Simulation summary

Formula  Space group  System  Functional  Remark  Result
gallium monophosphide  -  P interstitial, ground-state structure at each charge state q  DD-r2SCAN  not checked against measurements  lowest principal value of the defect elastic dipole, q = -1, Fermi energy at the valence-band maximum (expansion positive) 8.3 eV; intermediate principal component of the defect elastic dipole in charge state -1, Fermi energy at the valence-band maximum, positive for a defect that expands the host 11.5 eV; elastic dipole tensor, max. principal value (q = -1, E_F at VBM, > 0 for expansion) 18.7 eV
a single Cu adatom on Si(100)-(2×1), with one H on each dimer atom  -  unreacted with the surface  r2SCAN+rVV10  this method missed its lab check; an atom lies within the surface  energy required to remove the adatom from the surface to vacuum as a free atom 2.24 eV
4H-carborundum  P63mc, no. 186  Gd replacing C, substitutional site 2a, coordination number 4 with Si ligands, mean bond length at the site 1.89 Å  r2SCAN with HSE06 band edges  an unsure finite-size correction; the host's gap may be too narrow; this method missed its lab check; 4f levels left out  (+3/+4) transition level above the valence band 0.71 eV; (+3/+4) transition level below the conduction band 2.43 eV; (+2/+3) triple donor level above the valence band 1.30 eV; (+2/+3) triple donor level below the conduction band 1.84 eV
beta-trisilicon tetranitride  -  complex formed by O replacing N and Mg replacing Si, charge 0, spin 1/2, on the N site with 3 Si at a mean 1.74 Å, about C1 symmetry, nucleus: Si with 4 N at 1.72 to 1.74 Å, 1.74 Å from the atom with the most spin, the lower in isotropic coupling's size of 2 such  HSE06  -  Voronoi atomic spin population ρ 0.005 electrons; s-orbital spin population in the atom's PAW sphere -0.003 electrons; local p-channel spin population (PAW-sphere projection) -0.007 electrons; d-orbital spin population in the atom's PAW sphere 0.008 electrons
vapor-phase SbH2(NCO) splitting into neutral SbH2 and NCO fragments  -  -  PBE0-D3(BJ)//ωB97X-D3(BJ)  not checked against measurements  BDE(0 K) 3.15 eV
an isolated pair of neutral Na and Nb atoms  -  lowest electronic state found, relative to the separate atoms  scalar-relativistic PBE0  not checked against measurements  interatomic potential energy U(r) at r = 1.1 Å 57.32 eV; interatomic potential energy U(r) at r = 1.2 Å 38.31 eV; interatomic potential energy U(r) at r = 1.3 Å 25.50 eV; interatomic potential energy U(r) at r = 1.4 Å 17.02 eV; interatomic potential energy U(r) at r = 1.5 Å 11.46 eV; interatomic potential energy U(r) at r = 1.6 Å 7.842 eV
a free-standing (-111) film of 2 cation layers cut from monoclinic (P21/c) Hf0.5Zr0.5O2  -  Hf and Zr in alternate planes, with 4 H2O taken up on each face per 44 Å² cell  r2SCAN+rVV10  not checked against measurements  total energy referenced to the bulk monoclinic (P21/c) crystal and isolated H2O molecules at T = 0 K -274.1 meV per cation
initially bare monoclinic HfO2 (-111) surface at a HF coverage of 6.9 nm⁻²  -  1.31 nm² supercell  HSE06//r2SCAN+rVV10  a rebuilt layer, which a real surface needn't reach  vacuum level shift relative to the unmodified surface, referenced to the electrostatic potential deep in the slab 0.53 eV
BeTe  F-43m  slip by 1/6[11-2] on (111), in the glide set, beside an intrinsic fault, as in twinning  PBEsol on r2SCAN geometries  not checked against measurements  γ_usf above the defect-free crystal, relaxed only along the plane normal 926 mJ/m²; total fault energy after complete slip with respect to the perfect lattice (normal relaxation only) 11.0 mJ/m²
the aqueous cleavage of the Si-N bond of SiCl(OH)2-NHSiH3 (a cluster model of nitride with leftover Cl) by HF with H3O⁺  -  3 further explicit waters, etchant at 1 mol/L, its parts already together, associative path  ωB97M-V/SMD//B3LYP-D4  this method missed its lab check  Gibbs free energy of the reactant complex relative to the separated reactants at 25 °C 23.6 kJ mol⁻¹; activation free energy from the separated reactants to the first transition state (Si–F bond formation) at 25 °C 44.4 kJ mol⁻¹; Gibbs free energy change for forming the intermediate adduct from the separated reactants at 25 °C -27.8 kJ mol⁻¹; G_rel(TS2) at 25 °C (Si–N bond rupture, isolated reactants = 0) 3.8 kJ mol⁻¹; ΔG(separated reactants → product complex) at 25 °C -60.5 kJ mol⁻¹
amorphous In-Ga-Zn-O (In:Ga:Zn = 4:2:3)  -  O atom (bonded to 3 In and 1 Ga at 1.89 to 2.36 Å), quenched, defect-free, sample ID 1  LAK on r2SCAN geometries  such values missed their lab check; a learned potential made the glass  nuclear quadrupole coupling constant C_Q of ¹⁷O 1.49 MHz
Nb(CH2)(CH3)2Cl2 on Si-terminated NbSi2(10-12)  -  -  rev-vdW-DF2  a bond is so stretched that an adsorbate may be little more than its pieces; some starts fell apart, so it may be short-lived  net Bader charge of the adsorbate -1.76 e; ΔΦ_ads at an area of 1.53 nm² per adsorbate -0.18 eV; harmonic ν_max of the adsorbate 3031 cm^-1
gas-phase reaction ZrCp2(OtBu)2 → ZrCp2(OtBu) + OtBu  -  -  r2SCAN-D4//PBE0-D3(BJ)  not checked against measurements  ΔH_diss(298 K) of the bond 378.8 kJ mol⁻¹
Co  P63/mmc  cleavage through a sheet of As on Co sites in the (0001) plane, 4.78 As per nm² or 1 per 4 primitive cells of the plane, neutral cell, cut between atomic planes 1.98 Å apart  r2SCAN on rescaled PBEsol geometries  not checked against measurements  change in work of separation per As solute atom vs. the undoped crystal, without surface relaxation -1.62 eV; maximum traction under rigid separation (estimated at the PBEsol peak-traction opening) 25.3 GPa; relative change in maximum cleavage stress compared with the pristine crystal, estimated at the PBEsol peak-stress separation -27.3 %
gas-phase reaction CH3CH(CH3)OH → CH3CHOH + CH3  -  -  a collision-limit estimate on PBE0-D3(BJ) with Lindemann falloff  not checked against measurements  decadic logarithm of the maximum rate coefficient in s⁻¹ at 300 °C in 100 Pa of N2 -12.5
silanol-terminated SiO2 (α-cristobalite, (101) face) with 4.9 single ≡Si–OH sites per nm²  -  surface O atom (bonded to Si, and to Si of the adsorbate; 0.4 Å below the adsorbate-free surface's top heavy atom) beside the adsorbed product of the step O-Si(OEt)3* + H2O → O-Si(OH)(OEt)2* + EtOH (earlier: Si(OEt)4 binds at O-H and loses OEt as EtOH), coverage = 0.61/nm2  HSE06 ΔSCF on r2SCAN+rVV10 geometries  its lab check passed, but had no case like this; the product may have lower forms  binding energy E_b of the oxygen 1s level with respect to the vacuum level of the surface without adsorbates (calibrated to one measured line) 538.06 eV; O 1s CLS relative to the substrate component 0.10 eV